RuIrO₄ (ruthenium iridium oxide) (I4₁md, no. 109), 193Ir Mössbauer spectrum by DFT-r2SCAN -> Ir Mössbauer ΔE_Q -3.20 mm/s, Ir-site V_zz -19.3 ×10²¹ V/m², iridium electric field gradient (EFG) asymmetry parameter 0.67
Sc₄PdAu₂Zn intermetallic (R3̄m, no. 166), 197Au Mössbauer spectrum by DFT-r2SCAN -> Au Mössbauer ΔE_Q 0.26 mm/s, Au-site V_zz 2.45 ×10²¹ V/m², gold electric field gradient (EFG) asymmetry parameter 0.00
Sr₂AuGa₃ intermetallic (P6̄m2, no. 187), 197Au Mössbauer spectrum by DFT-r2SCAN -> Au Mössbauer ΔE_Q 3.06 mm/s, Au-site V_zz 28.8 ×10²¹ V/m², gold electric field gradient (EFG) asymmetry parameter 0.00
Ni₆IrCu₂ intermetallic (C2/m, no. 12), 193Ir Mössbauer spectrum by DFT-r2SCAN -> Ir Mössbauer ΔE_Q -0.32 mm/s, Ir-site V_zz -2.09 ×10²¹ V/m², iridium electric field gradient (EFG) asymmetry parameter 0.17
BaLaAuTeSe2 (Cmcm), 197Au Mössbauer spectrum by r²SCAN+rVV10 -> Au Mössbauer ΔE_Q 0.65 mm/s, Au-site V_zz 5.61 ×10²¹ V/m², gold electric field gradient (EFG) asymmetry parameter 0.77
pyrochlore iridate Ir₂O₇Pr₂, 193Ir Mössbauer spectrum by DFT-r2SCAN -> Ir Mössbauer ΔE_Q -1.85 mm/s, Ir-site V_zz -12.0 ×10²¹ V/m², iridium electric field gradient (EFG) asymmetry parameter 0.09
GaIrSe₃ (gallium iridium selenide) (Pnma, no. 62), 193Ir Mössbauer spectrum by DFT-r2SCAN -> Ir Mössbauer ΔE_Q 1.33 mm/s, Ir-site V_zz 8.52 ×10²¹ V/m², iridium electric field gradient (EFG) asymmetry parameter 0.24
CuIrF₆ (copper iridium fluoride) (P1̄, no. 2), 193Ir Mössbauer spectrum by DFT-r2SCAN -> Ir Mössbauer ΔE_Q -4.48 mm/s, Ir-site V_zz -28.6 ×10²¹ V/m², iridium electric field gradient (EFG) asymmetry parameter 0.30
Cu₉Au₂Ge (copper gold germanide) (P4/mmm, no. 123), 197Au Mössbauer spectrum by DFT-r2SCAN -> Au Mössbauer ΔE_Q 0.24 mm/s, Au-site V_zz 2.28 ×10²¹ V/m², gold electric field gradient (EFG) asymmetry parameter 0.00
Ba8AuZn2 (C2/m), 197Au Mössbauer spectrum by DFT-r2SCAN -> Au Mössbauer ΔE_Q -1.03 mm/s, Au-site V_zz -9.59 ×10²¹ V/m², gold electric field gradient (EFG) asymmetry parameter 0.24
Zr₃CoIr intermetallic (C2/m, no. 12), 193Ir Mössbauer spectrum by DFT-r2SCAN -> Ir Mössbauer ΔE_Q 3.05 mm/s, Ir-site V_zz 19.5 ×10²¹ V/m², iridium electric field gradient (EFG) asymmetry parameter 0.33
Ge₂IrMn₂RhTi₂ (P4̄m2, no. 115), 193Ir Mössbauer spectrum by DFT-r2SCAN -> Ir Mössbauer ΔE_Q -0.07 mm/s, Ir-site V_zz -0.47 ×10²¹ V/m², iridium electric field gradient (EFG) asymmetry parameter 0.00
Ga₂Hf₃Ir₂NiZn (Amm2, no. 38), 193Ir Mössbauer spectrum by DFT-r2SCAN -> Ir Mössbauer ΔE_Q 5.47 mm/s, Ir-site V_zz 35.4 ×10²¹ V/m², iridium electric field gradient (EFG) asymmetry parameter 0.08
Al₃AuIrNiZr₃ (P6̄, no. 174), 197Au Mössbauer spectrum by DFT-r2SCAN -> Au Mössbauer ΔE_Q 2.06 mm/s, Au-site V_zz 19.4 ×10²¹ V/m², gold electric field gradient (EFG) asymmetry parameter 0.00
MgTa₂Ir₂ intermetallic (P4/mbm, no. 127), 193Ir Mössbauer spectrum by DFT-r2SCAN -> Ir Mössbauer ΔE_Q -1.44 mm/s, Ir-site V_zz -8.76 ×10²¹ V/m², iridium electric field gradient (EFG) asymmetry parameter 0.65
SrMg8Ir4 (I4/mmm), 193Ir Mössbauer spectrum by DFT-r2SCAN -> Ir Mössbauer ΔE_Q -6.39 mm/s, Ir-site V_zz -41.1 ×10²¹ V/m², iridium electric field gradient (EFG) asymmetry parameter 0.23
AuCHf₃N (P3̄m1, no. 164), 197Au Mössbauer spectrum by DFT-r2SCAN -> Au Mössbauer ΔE_Q -5.30 mm/s, Au-site V_zz -50.0 ×10²¹ V/m², gold electric field gradient (EFG) asymmetry parameter 0.00
CaIr2Al2 (P4/mbm), 193Ir Mössbauer spectrum by DFT-r2SCAN -> Ir Mössbauer ΔE_Q 4.79 mm/s, Ir-site V_zz 27.0 ×10²¹ V/m², iridium electric field gradient (EFG) asymmetry parameter 0.99
Hf₂Co₂Ir intermetallic (P4/mbm, no. 127), 193Ir Mössbauer spectrum by DFT-r2SCAN -> Ir Mössbauer ΔE_Q 3.24 mm/s, Ir-site V_zz 21.0 ×10²¹ V/m², iridium electric field gradient (EFG) asymmetry parameter 0.00
LaRhAu (Pmma), 197Au Mössbauer spectrum by DFT-r2SCAN -> Au Mössbauer ΔE_Q 3.60 mm/s, Au-site V_zz 29.8 ×10²¹ V/m², gold electric field gradient (EFG) asymmetry parameter 0.94
Sr3IrCu (Pmmn), 193Ir Mössbauer spectrum by DFT-r2SCAN -> Ir Mössbauer ΔE_Q 1.61 mm/s, Ir-site V_zz 10.2 ×10²¹ V/m², iridium electric field gradient (EFG) asymmetry parameter 0.33
Pa₂MgIr₂ intermetallic (P4/mbm, no. 127), 193Ir Mössbauer spectrum by DFT-r2SCAN -> Ir Mössbauer ΔE_Q 4.59 mm/s, Ir-site V_zz 27.5 ×10²¹ V/m², iridium electric field gradient (EFG) asymmetry parameter 0.72
YAuO₂ (yttrium gold oxide) (P6₃/mmc, no. 194), 197Au Mössbauer spectrum by DFT-r2SCAN -> Au Mössbauer ΔE_Q -3.93 mm/s, Au-site V_zz -37.0 ×10²¹ V/m², gold electric field gradient (EFG) asymmetry parameter 0.00
MnIrZn₄ intermetallic (Cmcm, no. 63), 193Ir Mössbauer spectrum by DFT-r2SCAN -> Ir Mössbauer ΔE_Q -2.07 mm/s, Ir-site V_zz -13.4 ×10²¹ V/m², iridium electric field gradient (EFG) asymmetry parameter 0.04